Formula; Symmetry; Case; Method; Mean-field Néel temperature T_N from energy mapping [K]
Mn2O3Zn; No. 115; transition: Néel; r2SCAN fit to orders, mean field; 659